DFT results

Formula & System & Functional & Remark & Mean H-P ICOHP for added H bonded to 1 P [eV] & ⟨ICOBI⟩(H–P), added H, CN_P = 1 \\
\hline
clean (110) surface of InP following HBr adsorption to a coverage of 0.7 molecules/nm² & 1.47 nm^2 surface supercell & r²SCAN+rVV10 & from a provisional projection & -6.44 & 0.96 \\